PBEsol + defect scattering theory predicts that W vacancy in W5Si3 (I4/mcm) (the 16k W site) (remark: not checked against measurements; spin-orbit coupling would change it) has a Δρ_0,avg/c in the dilute limit of 43.7 μΩ cm per at.%.
r²SCAN+rVV10 predicts that the reaction CF3C2H4SH → C3H4F3S* + H* (by S-H scission) on a-HfO₂ slab with 6.7 surface OH per nm² (surface cell area 1.19 nm²) (remark: not checked against measurements; one patch of a glass that a learned potential made; the product is barely a minimum) has a reaction energy from the separated reactants to the adsorbed products of -1.05 eV.